Q: What does r2SCAN+rVV10 give for the reaction Si-H* + Zr(MeCp)2Me(OMe) → Si-Zr(MeCp)2(OMe)* + CH4 (ligand exchange on a hydrogen-ended surface) on Si(100)-(2×1), with one H on each dimer atom (1.18 nm² cell) (remark: crowded by its periodic images)?
A: The ZPE(TS) − ZPE(adsorbed reactants) is -0.03 eV and the vibrational zero-point contribution to the saddle-point energy relative to the reactants at infinite separation is -0.03 eV.

Task: estimate the r2SCAN+rVV10 result for the reaction N-H* + SiH3Cl → N-SiH3* + HCl (first ligand exchange) on β-Si3N4(0001) (NH2: 6.0/nm², NH: 6.0/nm²) (1.50 nm² surface cell).
Answer: zero-point correction to the activation barrier (from an intermediate) -0.09 eV, vibrational zero-point contribution to the saddle-point energy relative to the reactants at infinite separation -0.04 eV, ΔZPE of adsorption prior to reaction 0.06 eV and vibrational zero-point energy of the separated products relative to the separated reactants -0.11 eV

Q: What does r2SCAN+rVV10 give for the ligand transfer Cl* + Hacac → acac* + HCl, which hands acac to a top La atom (originally bonded to 8 Cl) on (10-10)-oriented LaCl3 surface (surface unit cell of 1.96 nm²)?
A: The ZPVE correction to the activation barrier from the adsorbed state is -0.13 eV, the difference in zero-point vibrational energy between the transition state and the separated reactants is -0.06 eV, the ΔZPE_ads (before reaction) is 0.07 eV and the difference in zero-point vibrational energy between the separated products and the separated reactants is -0.11 eV.

Task: estimate the r2SCAN+rVV10 result for the etch step (*F)(*PH)GaF2 → the surface without it + GaF3(g) (GaF3 leaving; once the site has reacted with 3 HF) on bare GaP(110) (1.25 nm² cell) (remark: it's only for a move to another site; the saddle may be that of another motion).
Answer: zero-point-energy contribution to the activation barrier -0.02 eV